At the HSEsol level, the (010) surface of cotunnite-type MnF2 [Pnma] (10.5 Å film) (remark: not the ground state) shows an E<sub>vac</sub> − E<sub>VBM</sub> of 7.4 eV.